Computed values

formula, system, theory, remark, result
pristine RuAl(110), "O atom (bonded to H and C, and to Ru of the surface) of intact adsorbed MeOH, coverage 1.00 per nm²", r2SCAN ΔSCF on r2SCAN+rVV10 geometries, "its lab check passed, but had no case like this", "O 1s binding energy (referenced to the Fermi level, calibrated to one measured line) 533.38 eV"
OH-terminated m-ZrO₂(1̄11) (4.5 bridging OH nm⁻²), "surface O atom (bonded to 2 H and Zr; donating an H bond to F; 0.9 Å above the adsorbate-free surface's top heavy atom) beside reacted HF (split into F (on Zr) and H (on O)), coverage 0.75 per nm²", r2SCAN ΔSCF on r2SCAN+rVV10 geometries, "its lab check passed, but had no case like this; other products may be lower", "oxygen 1s ionisation energy referred to the adsorbate-free surface's vacuum level after calibration against a single measured line 538.35 eV; O 1s chemical shift referenced to the substrate's own O 1s line 3.69 eV; O 1s XPS shift due to initial-state effects, measured from the substrate's own peak 1.59 eV; O 1s final-state shift vs. the substrate line 2.10 eV"